First-principles data

rev-vdW-DF2 gives NH<sub>2</sub>NH/Ir(111) with 3.1 acac nm⁻² preadsorbed (1.61 nm² cell, acac: acetylacetonate) (remark: the layer rearranges into a higher form than its reference, and a lower one may exist; the layer has a lower arrangement that the search missed; the search may have missed a lower arrangement of the layer) a net adsorbate charge (Bader partitioning of the electron density) of -0.12 e, a ΔΦ (after minus before adsorption) of -0.09 eV and a harmonic ν<sub>max</sub> of the adsorbate of 3351 cm⁻¹.
rev-vdW-DF2 gives C<sub>2</sub>H<sub>5</sub>* on CO-precovered Rh(111), 9.9 CO nm⁻² (periodic surface cell of 1.01 square nanometres) a net adsorbate charge (Bader partitioning of the electron density) of 0.08 e, a ΔΦ (after minus before adsorption) of -0.50 eV and a harmonic ν<sub>max</sub> of the adsorbate of 3080 cm⁻¹.
rev-vdW-DF2 gives CH3 adsorbed on Ru(0001) precovered with 5.9 CH3 per nm² (1.02 nm² cell) a net adsorbate charge (Bader partitioning of the electron density) of -0.30 e, a ΔΦ (after minus before adsorption) of 0.24 eV and a harmonic ν<sub>max</sub> of the adsorbate of 3009 cm⁻¹.
rev-vdW-DF2 predicts that Mo(PhEt)2 adsorbed on Mo(110) precovered with 9.1 CO per nm² (1.75 nm² cell, PhEt: ethylbenzene) (remark: includes a transfer of charge that depends on the cell, and is probably overstated) has a net adsorbate charge (Bader partitioning of the electron density) of 0.93 e, a ΔΦ (after minus before adsorption) of -2.24 eV and a harmonic ν<sub>max</sub> of the adsorbate of 3123 cm⁻¹.
rev-vdW-DF2 gives Si2Cl6 adsorbed on Ni/Si-terminated NiSi(111) precovered with 2.6 PF3 per nm² (1.16 nm² cell) a net adsorbate charge (Bader partitioning of the electron density) of 0.02 e, a ΔΦ (after minus before adsorption) of -0.09 eV and a harmonic ν<sub>max</sub> of the adsorbate of 591 cm⁻¹.
rev-vdW-DF2 gives adsorbed H<sub>2</sub> on the Ni-terminated δ-phase Ni<sub>2</sub>Si(100) slab (lattice parameters b < a < c) with a preadsorbed Si coverage of 13.4 nm⁻² (periodic surface cell of 1.05 square nanometres) a net adsorbate charge (Bader partitioning of the electron density) of -0.01 e, a ΔΦ (after minus before adsorption) of -0.02 eV and a harmonic ν<sub>max</sub> of the adsorbate of 4250 cm⁻¹.
rev-vdW-DF2 predicts that SiH<sub>3</sub>SiH<sub>2</sub>(ads) on Si-terminated t-MoSi<sub>2</sub>(112) (Br precoverage = 6.5 nm⁻²) (periodic surface cell of 1.24 square nanometres) (remark: the surface itself rearranges; the layer rearranges into a higher form than its reference, and a lower one may exist; the layer has a lower arrangement that the search missed) has a net adsorbate charge (Bader partitioning of the electron density) of 0.14 e, a ΔΦ (after minus before adsorption) of -0.27 eV and a harmonic ν<sub>max</sub> of the adsorbate of 2179 cm⁻¹.
rev-vdW-DF2 predicts that atomic Si adsorbed on Co/Si-terminated CoSi2(110) has a net adsorbate charge (Bader partitioning of the electron density) of 0.28 e, a work function shift on adsorption at 1 adsorbate per 1.21 nm² of 0.02 eV and a harmonic ν<sub>max</sub> of the adsorbate of 312 cm⁻¹.